Simulation summary

crystal & symmetry & theory & volume [Å³/atom] \\
\hline
Nb6PdAs & Pm-3 & DFT (PBEsol) & 17 \\
tetragonal Ti$_{2}$Au & I4/mmm & DFT (PBEsol) & 17 \\